Compound	Space group	Case	Method	Remark	Result
Mg4Zn3	#148	neutral v_Mg defect (next to 2 Mg and 6 Zn), 28-atom cell, Zn-rich	r²SCAN+rVV10	-	formation energy E_f 0.16 eV
Ga2SnY5	#69	neutral v_Sn defect, 32-atom cell	HISS	-	average DOS within approximately ±0.4 eV of the Fermi level 0.680 states/eV per atom
In2MgPdPt2Zr3 (0 1 0)	#38	19.6 Å film	SevenNet-0 (machine-learned potential)	-	surface energy σ 1.24 J m⁻²
Sc3RhGa2	P4/mmm	(110) surface, 7.0 Å film	optB88-vdW	doubtful: it includes the strain energy of another functional's geometry	surface energy σ 1.48 J m⁻²
O6RuTeTl	#149	-	mTASK	-	magnetic moment per atom 0.14 μ_B/atom
CrCsSe2	#160	-	DFT-HSE06	-	bulk modulus 45 GPa
HfMo2Si8W	#65	neutral H_i defect, 24-atom cell, from the pure elements	MACE-MPA-0 (machine-learned potential)	-	formation energy E_f 0.53 eV
Sr2Pt2SbAs3	Amm2	-	PET-OMat-S (machine-learned potential)	-	mean atomic volume 24.0 Å3/atom
Co15CrTa8	#166	-	DFT-PBEsol	-	average DOS within approximately ±0.4 eV of the Fermi level 1.367 states/eV per atom; spin polarisation near the Fermi level -2.20 %
fluorite-type platinum dialuminide	-	-	MS0	-	average DOS within approximately ±0.4 eV of the Fermi level 0.378 states/eV per atom
Br3HgRb	#12	-	PET-OMat-S (machine-learned potential)	without LO-TO splitting	ω_max(Γ) 176 1/cm
B2CoLaRu	#119	-	HISS+SOC	-	calculated bandgap energy 0.00 eV
LaPd2Sn2 (0 1 0)	#12	10.2 Å film	DFT-r2SCAN	-	mean nearest-neighbour (NN) spacing 2.762 Å; z_max − z_min of the slab's atomic positions 9.433 Å; shortest interatomic distance 2.599 Å
sodalite-type tetracalcium trialuminate	-	Na_Al defect, 1 in 12	DFT-PBEsol	-	mean distance between the dopant and its 4 nearest neighbours 2.239 Å; volume change per atom -2.115 %
ordered P2Se0.5S2.5	#1	-	r²SCAN+D3(BJ)	-	heat of formation -0.22 eV atom⁻¹
In7GaP4As4	Pmm2	neutral P interstitial, 32-atom cell	DFT-HSE06	-	calculated widest gap in the density of states around E_F 0.694 eV; calculated gap between the highest occupied and lowest unoccupied levels 0.694 eV; total spin moment m_s of the cell 1 μ_B; largest local spin magnetic moment μ_spin 0.171 μ_B
In3Sb2 (10-10)	#164	17.0 Å film	DFT-HSE06	doubtful	vacuum work function 4.13 eV
FePtSb2Ti2	#122	-	DFT-PBEsol	-	elastic tensor component C33 247.7 GPa; elastic tensor component C44 67.84 GPa; Poisson's ratio (Hill) 0.316; polycrystalline P-wave velocity 5.184 km/s; polycrystalline transverse sound velocity 2.690 km/s; elastic Debye temperature θ_D 342.2 K
MgSc4Zr	#123	Nb_Sc defect (next to 8 Sc and 4 Zr), 1 in 16	DFT-r2SCAN	-	substitutional energy 0.27 eV
Ba2O6SeSr (1 1 0)	#225	5.9 Å film	r²SCAN+SOC	-	calculated smallest valence-to-conduction band gap at the same k-point 2.123 eV
Ba2SrAg2	P4/mbm	neutral Ba-on-Sr antisite, 30-atom cell, from the pure elements	DFT-HSE06	doubtful: it includes the strain energy of another functional's geometry	formation energy E_f 0.11 eV
AgFeO2	-	(001) film, about 10 Å thick (on the ordered crystal's own axes)	DFT-PBEsol	-	vacuum work function 4.37 eV
AlCr2Fe	#216	-	DFT-r2SCAN	doubtful	largest local spin magnetic moment μ_spin 2.887 μ_B
Al4NiSc	#11	-	MACE-MPA-0 (machine-learned potential)	-	mean atomic volume 16.3 Å3/atom